When BaSr2Ti3O9 in P4/mmm is calculated with PBEsol (remark: doubtful), the hole mass (harmonic mean over directions) is 1.125 m_e. When monoclinic HfMoZrNbO8 in #3 is calculated with CHGNet 0.3.0 (machine-learned potential), the bulk modulus is 134 GPa.